Task: estimate the transition-state theory on optB88-vdW//r²SCAN+rVV10 (no better than guessing on published processes) result for the initial uptake of bis(ethylcyclopentadienyl)ruthenium after the inhibitor aniline (100 Pa; a full layer wherever it stays) on bare Ru(0001) vs. amorphous Si3N4 (4.3 nm⁻² NH2, 4.3 nm⁻² NH) (precursor supplied at 10 Pa) (remark: r2SCAN+rVV10 missed its lab check on sticking probabilities; first steps on ideal surfaces, not a film's selectivity; one patch of a glass that a learned potential made; the slab has a lower form; this approach missed its lab check on selectivity; uptake on Ru(0001) may be too high; uptake on Si3N4 is rough).
Answer: log10 of the uptake rate ratio of Ru(0001) to Si3N4 at 150 °C 20.4, log10 of the uptake rate ratio of Ru(0001) to Si3N4 at 250 °C 17.5 and log10 of the uptake rate ratio of Ru(0001) to Si3N4 at 350 °C 15.5